Calculated properties

According to r²SCAN-D4//ωB97X-D3(BJ), the electron-induced ion-pair dissociation of gaseous TaCl4(NiPr2) into the TaCl4⁻ anion and a rearranged NiPr2⁺ cation (remark: not checked against measurements; a ground state's spin is unsure) has a thermochemical threshold at 0 K of 6.18 eV. According to B2GP-PLYP-D3(BJ)//ωB97X-D3(BJ), the gas-phase ion-pair formation e⁻ + Fe(dmbd)(CO)3 → Fe(CO)3⁻ + dmbd⁺ + e⁻ (dmbd: 2,3-dimethylbutadiene) (remark: not checked against measurements; the double hybrid and the other functionals disagree; a ground state's spin is unsure; spin-contaminated) has a thermochemical threshold at 0 K of 10.76 eV. At the r²SCAN-D4//ωB97X-D3(BJ) level, the gas-phase dissociative ionization e⁻ + HfCl2(NMe2) → HfCl2 + NMe2⁺ (rearranged) + 2 e⁻ (remark: not checked against measurements) shows a thermochemical threshold at 0 K of 10.15 eV. According to r²SCAN-D4//ωB97X-D3(BJ), the gas-phase dissociative electron attachment e⁻ + BMe2(NiPr2) → BMe2 + NiPr2⁻ (remark: not checked against measurements) has a thermochemical threshold at 0 K of 4.02 eV. According to CCSD(T)//ωB97X-D3(BJ), the gas-phase dissociative electron attachment e⁻ + SiCl2(OSiMe3) → SiCl2⁻ + OSiMe3 (remark: not checked against measurements) has a thermochemical threshold at 0 K of 2.78 eV. At the B2GP-PLYP-D3(BJ)//ωB97X-D3(BJ) level, the gas-phase dissociative ionization e⁻ + SbCl3(NMe3) → SbCl3 + NMe3⁺ + 2 e⁻ (remark: not checked against measurements) shows a thermochemical threshold at 0 K of 8.39 eV. At the CCSD(T)//ωB97X-D3(BJ) level, Cl⁻ formation from gaseous TaCl4(OSiH3) by electron-induced ion-pair dissociation, leaving TaCl3(OSiH3)⁺ (remark: not checked against measurements) shows a thermochemical threshold at 0 K of 6.81 eV. According to CCSD(T)//ωB97X-D3(BJ), the gas-phase ion-pair formation e⁻ + SiF2(NHtBu) → SiF2⁻ + NHtBu⁺ (rearranged) + e⁻ (remark: not checked against measurements) has a thermochemical threshold at 0 K of 7.11 eV. At the PBE0-D3(BJ)//ωB97X-D3(BJ) level, the gas-phase dissociative electron attachment e⁻ + MnCp(CO)(N2) → Mn(CO)(N2)⁻ + Cp (remark: not checked against measurements; a ground state's spin is unsure) shows a thermochemical threshold at 0 K of 2.74 eV. According to PBE0-D3(BJ)//ωB97X-D3(BJ), the gas-phase dissociative electron attachment e⁻ + Hf(GeH3)(NMe2)3 → Hf(GeH3)(NMe2)2 + NMe2⁻ (remark: not checked against measurements) has a thermochemical threshold at 0 K of 3.83 eV. According to PBE0-D3(BJ)//ωB97X-D3(BJ), the gas-phase dissociative ionization e⁻ + Hf(NMe2)3(OSiH3) → Hf(NMe2)3 + SiH3O⁺ (rearranged) + 2 e⁻ (remark: not checked against measurements) has a thermochemical threshold at 0 K of 12.26 eV. According to CCSD(T)//ωB97X-D3(BJ), the gas-phase dissociative electron attachment e⁻ + Si(CH2SiMe3)Cl3 → Si(CH2SiMe3)Cl2⁻ + Cl (remark: not checked against measurements) has a thermochemical threshold at 0 K of 2.51 eV. At the B2GP-PLYP-D3(BJ)//ωB97X-D3(BJ) level, the gas-phase dissociative ionization e⁻ + Ti(NMe2)3(O2CH) → Ti(NMe2)2(O2CH) + NMe2⁺ (rearranged) + 2 e⁻ (remark: not checked against measurements) shows a thermochemical threshold at 0 K of 8.95 eV. According to CCSD(T)//ωB97X-D3(BJ), the gas-phase dissociative ionization e⁻ + AsMe2(OtBu) → AsMe(OtBu)⁺ + CH3 + 2 e⁻ (remark: not checked against measurements) has a thermochemical threshold at 0 K of 9.70 eV. According to CCSD(T)//ωB97X-D3(BJ), the gas-phase dissociative electron attachment e⁻ + SiCl3(NEtMe) → SiCl2(NEtMe)⁻ + Cl (remark: not checked against measurements) has a thermochemical threshold at 0 K of 2.44 eV. At the PBE0-D3(BJ)//ωB97X-D3(BJ) level, the gas-phase ion-pair formation e⁻ + Y(OH)(OEt)2 → Y(OEt)2⁺ + OH⁻ + e⁻ (remark: not checked against measurements) shows a thermochemical threshold at 0 K of 8.85 eV. According to PBE0-D3(BJ)//ωB97X-D3(BJ), the gas-phase dissociative ionization e⁻ + WO(NMe2) → WO + NMe2⁺ (rearranged) + 2 e⁻ (remark: not checked against measurements; a ground state's spin is unsure) has a thermochemical threshold at 0 K of 9.59 eV. At the PBE0-D3(BJ)//ωB97X-D3(BJ) level, the gas-phase dissociative electron attachment e⁻ + Rh(iPr-amd)(C2H4) → Rh(C2H4) + iPr-amd⁻ (iPr-amd: N,N'-diisopropylacetamidinato) (remark: not checked against measurements) shows a thermochemical threshold at 0 K of 1.33 eV. At the ωB97M-V//ωB97X-D3(BJ) level, the gas-phase dissociative electron attachment e⁻ + SeMe(tBu) → SeMe + tBu⁻ (remark: not checked against measurements) shows a thermochemical threshold at 0 K of 2.57 eV. At the PBE0-D3(BJ)//ωB97X-D3(BJ) level, the gas-phase ion-pair formation e⁻ + Ti(tBu)(OMe)3 → Ti(tBu)(OMe)2⁺ + OCH3⁻ + e⁻ (remark: not checked against measurements) shows a thermochemical threshold at 0 K of 8.85 eV. At the CCSD(T)//ωB97X-D3(BJ) level, the gas-phase ion-pair formation e⁻ + NMe3 → NMe2⁺ (rearranged) + CH3⁻ + e⁻ (parent molecule: trimethylamine) (remark: not checked against measurements) shows a thermochemical threshold at 0 K of 8.98 eV. According to ωB97M-V//ωB97X-D3(BJ), the gas-phase dissociative electron attachment e⁻ + NbCl5(SMe2) → NbCl4(SMe2) + Cl⁻ (remark: not checked against measurements) has a thermochemical threshold at 0 K of -0.88 eV. According to B2GP-PLYP-D3(BJ)//ωB97X-D3(BJ), gas-phase dissociative electron capture by NbCl5(py) giving NbCl4(py)⁻ and atomic Cl (py: pyridine) (remark: not checked against measurements) has a thermochemical threshold at 0 K of 1.00 eV. According to r²SCAN-D4//ωB97X-D3(BJ), the gas-phase ion-pair formation e⁻ + ScEt2(OH) → ScEt2⁺ (rearranged) + OH⁻ + e⁻ (remark: not checked against measurements) has a thermochemical threshold at 0 K of 9.14 eV. According to ωB97M-V//ωB97X-D3(BJ), the gas-phase ion-pair formation e⁻ + CrCp(CO)(NO) → CrCp(NO)⁻ + CO⁺ + e⁻ (remark: not checked against measurements; spin-contaminated) has a thermochemical threshold at 0 K of 14.03 eV. According to ωB97M-V//ωB97X-D3(BJ), the gas-phase dissociative ionization e⁻ + Co(MeCp)(chd) → Co(chd) + MeCp⁺ + 2 e⁻ (chd: 1,3-cyclohexadiene) (remark: not checked against measurements; the double hybrid and the other functionals disagree; a ground state's spin is unsure) has a thermochemical threshold at 0 K of 12.18 eV. At the PBE0-D3(BJ)//ωB97X-D3(BJ) level, the gas-phase dissociative ionization e⁻ + MnCp(CO)2(PF3) → MnCp(CO)(PF3)⁺ + CO + 2 e⁻ (remark: not checked against measurements; the double hybrid and the other functionals disagree; a ground state's spin is unsure) shows a thermochemical threshold at 0 K of 8.82 eV. At the CCSD(T)//ωB97X-D3(BJ) level, TaCl5⁻ formation through loss of neutral H2O in DEA to gaseous TaCl5(OH2) (remark: not checked against measurements) shows a thermochemical threshold at 0 K of -1.86 eV. At the r²SCAN-D4//ωB97X-D3(BJ) level, the gas-phase dissociative ionization e⁻ + Pt(CO)2(NMe3) → Pt(CO)2 + NMe3⁺ + 2 e⁻ (remark: not checked against measurements) shows a thermochemical threshold at 0 K of 8.24 eV. According to r²SCAN-D4//ωB97X-D3(BJ), the gas-phase dissociative electron attachment e⁻ + MnCp(CO)(NCMe) → MnCp(CO)⁻ + MeCN (NCMe: acetonitrile) (remark: not checked against measurements; a ground state's spin is unsure) has a thermochemical threshold at 0 K of 0.16 eV. At the ωB97M-V//ωB97X-D3(BJ) level, the gas-phase dissociative ionization e⁻ + W(CO)4(thf) → W(CO)3(thf) + CO⁺ + 2 e⁻ (thf: tetrahydrofuran) (remark: not checked against measurements) shows a thermochemical threshold at 0 K of 16.00 eV. At the PBE0-D3(BJ)//ωB97X-D3(BJ) level, the gas-phase dissociative electron attachment e⁻ + MnCp(CO)2(NH3) → MnCp(CO)2⁻ + NH3 (remark: not checked against measurements; the double hybrid and the other functionals disagree) shows a thermochemical threshold at 0 K of -0.40 eV.